{"compound": "defect chalcopyrite Ga2CdSe4", "space_group": "#82", "system": "neutral Ga-on-Cd antisite defect, in-plane strain: +3% biaxial, plane: (001), cell size: 35 atoms, μi = μi(pure element)", "method": "optB86b-vdW", "remark": "doubtful: it includes the strain energy of another functional's geometry", "defect formation enthalpy ΔHf [eV]": 0.91}
{"compound": "tetragonal Ni6CoMn", "space_group": "#123", "system": "neutral vacant Co site, vs. pure elements, 32 atoms/cell", "method": "GGA-PBEsol", "defect formation enthalpy ΔHf [eV]": 1.42}
{"compound": "tetragonal Mg4SiGe", "space_group": "#123", "system": "neutral Ge-on-Si antisite defect, vs. pure elements, 24 atoms/cell", "method": "PBEsol+D3(BJ)", "remark": "doubtful: it includes the strain energy of another functional's geometry", "defect formation enthalpy ΔHf [eV]": -0.41}
{"compound": "Sc2Se2Te", "system": "neutral vacant Se site (6-fold site) in a sheet, vs. pure elements, 35 atoms/cell", "method": "SevenNet-0+D3(BJ) (machine-learned potential)", "defect formation enthalpy ΔHf [eV]": 4.11}
{"compound": "rhombohedral GeTe", "system": "neutral vacant Te site, 32-atom simulation cell, Te-rich chemical potentials", "method": "MACE-MPA-0 (machine-learned potential)", "defect formation enthalpy ΔHf [eV]": 1.96}
{"compound": "Sb4S3SeTe2", "system": "neutral Te-on-Sb antisite defect (site 1 of 4) in a sheet, vs. pure elements, 20 atoms/cell", "method": "PBEsol+D3", "remark": "doubtful: it includes the strain energy of another functional's geometry", "defect formation enthalpy ΔHf [eV]": 1.23}
{"compound": "tetragonal MnCaSi", "space_group": "#129", "system": "neutral vacant Ca site, vs. pure elements, 24 atoms/cell", "method": "GGA-PBE", "defect formation enthalpy ΔHf [eV]": 2.41}
{"compound": "WMo", "space_group": "C2/m", "system": "neutral W-on-Mo antisite (next to 4 Mo and 4 W), 24-atom cell, Mo-rich", "method": "GGA-PBEsol", "defect formation enthalpy ΔHf [eV]": 0.00}
{"compound": "orthorhombic In4P2AsSb", "space_group": "#38", "system": "neutral vacant In site (next to 2 As and 2 P), vs. pure elements, 32 atoms/cell", "method": "r²SCAN", "defect formation enthalpy ΔHf [eV]": 4.02}
{"compound": "hexagonal Ti5Ge3", "space_group": "#193", "system": "neutral H interstitial, 32-atom simulation cell, Ti-rich chemical potentials", "method": "GGA-PBEsol", "defect formation enthalpy ΔHf [eV]": -0.68}
{"compound": "rhombohedral ZrHfC2", "space_group": "#166", "system": "neutral vacant Zr site, vs. pure elements, 28 atoms/cell", "method": "GGA-PBE", "remark": "doubtful: it includes the strain energy of another functional's geometry", "defect formation enthalpy ΔHf [eV]": 9.16}
{"compound": "monoclinic Ga5As3Sb2", "space_group": "#8", "system": "neutral vacant Ga site (site 5 of 5), vs. pure elements, 30 atoms/cell", "method": "SevenNet-0+D3(BJ) (machine-learned potential)", "defect formation enthalpy ΔHf [eV]": 0.96}
{"compound": "trigonal Cd2SSe", "space_group": "#156", "system": "neutral Cd interstitial, vs. pure elements, 36 atoms/cell", "method": "LAK", "remark": "doubtful: it includes the strain energy of another functional's geometry", "defect formation enthalpy ΔHf [eV]": 3.02}
{"compound": "auricupride (AuCu3)", "system": "neutral vacant Au site, 32-atom simulation cell, Cu-rich chemical potentials", "method": "GGA-PBE", "defect formation enthalpy ΔHf [eV]": 1.27}
{"compound": "rhombohedral TiBaO3", "system": "neutral vacant Ti site, vs. pure elements, 35 atoms/cell", "method": "MACE-MPA-0 (machine-learned potential)", "defect formation enthalpy ΔHf [eV]": 13.13}
{"compound": "hexagonal WSeTe", "space_group": "#187", "system": "neutral Se-on-Te antisite defect, vs. pure elements, 24 atoms/cell", "method": "PET-OMat-S+D3(BJ) (machine-learned potential)", "defect formation enthalpy ΔHf [eV]": -0.75}
{"compound": "orthorhombic NaO4Cl", "space_group": "Cmcm", "system": "neutral Cl vacancy, 36-atom cell, from the pure elements", "method": "GGA-PBEsol", "defect formation enthalpy ΔHf [eV]": 2.04}
{"compound": "orthorhombic ZrHf3C4", "space_group": "#47", "system": "neutral vacant Hf site (site 1 of 2), vs. pure elements, 32 atoms/cell", "method": "PET-OMAD-S (machine-learned potential)", "defect formation enthalpy ΔHf [eV]": 9.26}
{"compound": "β-MgCl2", "space_group": "#164", "system": "neutral vacant Cl site, Mg-rich chemical potentials, 27 atoms per supercell, biaxial ε∥ = +1% in (0001)", "method": "r2SCAN+D3(BJ)", "defect formation enthalpy ΔHf [eV]": 1.69}
{"compound": "trigonal Nb2TaCN2", "space_group": "#156", "system": "neutral vacant Ta site, vs. pure elements, 24 atoms/cell", "method": "PET-OMAD-S (machine-learned potential)", "defect formation enthalpy ΔHf [eV]": 4.64}
{"compound": "MnCr2S4", "space_group": "I41/amd", "system": "neutral Cr-on-Mn antisite, 28-atom cell, from the pure elements", "method": "PET-OMat-S (machine-learned potential)", "defect formation enthalpy ΔHf [eV]": 0.54}
{"compound": "trigonal Ge3Br2I4", "space_group": "#164", "system": "neutral vacant I site (site 2 of 2), vs. pure elements, 36 atoms/cell", "method": "MACE-MPA-0 (machine-learned potential)", "remark": "doubtful: it includes the strain energy of another functional's geometry", "defect formation enthalpy ΔHf [eV]": 1.82}
{"compound": "Al5InGa2P6As2", "space_group": "P1", "system": "neutral P vacancy (site 3 of 6), 32-atom cell, from the pure elements", "method": "PET-OMat-S (machine-learned potential)", "defect formation enthalpy ΔHf [eV]": 3.57}
{"compound": "trigonal Ga3N2P", "space_group": "#156", "system": "neutral Ga-on-N antisite defect (site 3 of 4), vs. pure elements, 36 atoms/cell", "method": "r²SCAN", "remark": "doubtful: it includes the strain energy of another functional's geometry", "defect formation enthalpy ΔHf [eV]": 4.38}